Computed values

When a Ga atom (with a share of the trapped electrons; neighbours O at 1.86, 1.87 and 2.05 Å; nearest metal Zn at 2.40 Å; 2.12 Å from the defect) at an O vacancy with one H 2.5 Å away (charge -1; as H on metal; the missing O was bonded to 2 Ga and 2 Zn; the metals nearest to the vacant site are Zn at 1.6 Å, Ga at 2.1 Å, Ga at 2.2 Å, Zn at 2.4 Å and Ga at 3.6 Å) in amorphous Ga-Zn-O with Ga:Zn = 2:1 is calculated with HSE06 ΔSCF on r2SCAN geometries (remark: not checked against measurements; a learned potential made the glass; metals trap two of the electrons; without the cell's charged background, about 0.2 eV higher per unit of positive charge), the Ga 2p core-level shift (CLS) from the mean Ga binding energy in the pristine film is -1.03 eV. We ran r2SCAN on an O atom (bonded to 3 In and 1 Zn; 2.73 Å from the defect) at an O vacancy holding one H (charge -1; as H on metal; the missing O was bonded to 3 In and 1 Zn; nearest metals In at 2.2 Å, In at 2.2 Å, Zn at 2.3 Å, In at 2.3 Å and In at 3.1 Å) in amorphous In-Zn-O with In:Zn = 1:2 (remark: such values missed their lab check; a learned potential made the glass; it may ionize in a larger cell; metals trap two of the electrons, and in HSE06 such forms are almost never as stable as charge +1) and found that its C_Q(¹⁷O) is -1.64 MHz and its EFG asymmetry parameter η is 0.65. When the reaction Hf-N + H2 → Hf-H + H-N of one molecule with one Hf-N bond in amorphous phase of Hf$_{2}$Si$_{2}$O$_{5}$N$_{2}$ (one 2.05-Å bond, selected as giving a low product energy, whose attacked Hf carries 3 N and 3 O and whose leaving N carries 1 Si and 2 Hf, set at 116° and 130° to the bond) is calculated with transition-state theory on r2SCAN+rVV10 (remark: not checked against measurements; a learned potential made the glass; the search is unsure in glasses with a metal; the attacked bond doesn't fully break; no tunnelling or back reaction), the log10 rate coefficient (s⁻¹, molecule already at the bond, 400 °C) is 9.6, the log10 of the reaction rate per bond in s⁻¹ at 400 °C, in equilibrium with the gas at 1 bar is -0.2, the log10 rate coefficient (s⁻¹, molecule already at the bond, 900 °C) is 10.8 and the log10 of the reaction rate per bond in s⁻¹ at 900 °C, in equilibrium with the gas at 1 bar is 2.6. We ran RPBE//rev-vdW-DF2 on the reaction 2 RuCl4(g) + 11 AlH(CH3)2(g) → Ru2Al3(s) + 8 AlH(CH3)Cl(g) + 3/2 H2(g) + 14 CH3(g) (remark: this method missed its lab check, putting depositions too far uphill) and found that its electronic energy of reaction is 6.48 eV, its Gibbs reaction energy at 200 °C, all gases at 1 bar each is -0.83 eV, its Gibbs reaction energy at 300 °C, all gases at 1 bar each is -2.14 eV and its Gibbs reaction energy at 400 °C, all gases at 1 bar each is -3.43 eV. When the aqueous reaction HCl + AlCl2(NH2)(H2O) → NH3 + AlCl3(H2O) (undissociated molecules at 1 mol/L in pure water, no explicit solvent) is calculated with LC-ωPBE-D3(BJ)/SMD//B3LYP-D4 (remark: checked against only a few measurements), the change in Gibbs energy on reaction at 25 °C is 10.8 kJ mol⁻¹. We ran r2SCAN with HSE06 band edges on a K substitutional on Y in YAl$_{3}$N$_{4}$ (yttrium aluminum nitride) (space group Cm) (ordered phase of the alloy) (remark: the host's gap may be too narrow) and found that its donor level (1+/0) above E$_{v}$ is 1.14 eV, its donor level (1+/0) below E$_{c}$ is 2.57 eV, its acceptor level (0/1-) above E$_{v}$ is 1.54 eV, its acceptor level (0/1-) below E$_{c}$ is 2.17 eV, its double acceptor level (1-/2-) above E$_{v}$ is 1.99 eV and its double acceptor level (1-/2-) below E$_{c}$ is 1.72 eV. We ran rev-vdW-DF2 on the reaction N2H4* → 2 NH2* on Rh(111) precovered with 2.5 Me-amd per nm² (1.57 nm² cell, Me-amd: N,N'-dimethylacetamidinate) (remark: this method missed its lab check on clean surfaces' barriers; the clean surface's cell may differ in width) and found that its transition-state energy relative to that on the clean surface, both referenced to the gas phase is 0.44 eV. When Cu on Ga's site in zinc-blende GaP (space group F-43m) (charge -1, spin 1/2, about C1 symmetry, nucleus: P with 4 Ga at 2.36 to 2.39 Å, 5.93 Å from the atom with the most spin) is calculated with HSE06 (remark: the isotropic part lacks core polarization), the ³¹P isotropic hyperfine interaction a$_{iso}$ is 29.5 MHz and the anisotropic part of the ³¹P hyperfine tensor, (A∥ − a$_{iso}$)/2 is 12.5 MHz. We ran rev-vdW-DF2 on the reaction Al(dmap)I* → AlI* + dmap* on Al/Cu-terminated η2-CuAl(001) (axes b < c < a) (dmap: 1-dimethylamino-2-propoxide) (remark: this method puts whole depositions too far uphill) and found that its energy change of the surface reaction, each species adsorbed on its own is 0.46 eV. We ran r2SCAN on an extra Pt atom in amorphous Ta36Si14N50 (relaxed from the largest voids, mean over sites) (remark: not checked against measurements; a learned potential made the glass; the glass settled further at some sites; an estimate, as the glass settled further at some sites) and found that its solution energy with bulk platinum as the reference state is 0.37 eV. We ran r2SCAN on Ge hopping between interstitial positions in tantalum hemicarbide (space group P-3m1) and found that its germanium Bader net charge in the minimum-energy state is -1.00 e, its magnetic moment of Ge in the lowest-energy state is 0 μB, its defect-induced volume change upon relaxation, lowest-energy state is 16.1 Å^3, its shortest Ge–Ta interatomic distance in the most stable configuration is 2.35 angstrom and its shortest Ge–C interatomic distance in the most stable configuration is 2.57 angstrom. We ran r2SCAN on an Al substitutional on In next to a Si substitutional on In in bixbyite indium(III) oxide (space group Ia-3) (charge +1, C1 symmetry, local vibrational mode: the 4th highest of 8 found about its light atoms, mainly a stretch of O-Si) (remark: the structure may be metastable in r2SCAN; the defect has a further local mode, which wasn't calculated) and found that its squared amplitude of the normalised mass-weighted eigenvector on one O atom at a distance of 1.70 Å from the defect Si is 0.41, its fraction of the mode's kinetic energy localized on the defect's Si atom is 0.21, its squared amplitude of the normalised mass-weighted eigenvector on one O atom at a distance of 1.67 Å from the defect Si is 0.16, its squared amplitude of the normalised mass-weighted eigenvector on one O atom at a distance of 1.84 Å from the defect Al is 0.09, its squared amplitude of the normalised mass-weighted eigenvector on one O atom at a distance of 1.69 Å from the defect Si is 0.02 and its angular deviation from ⟨100⟩ of the motion of the silicon atom in the defect is 27 degrees.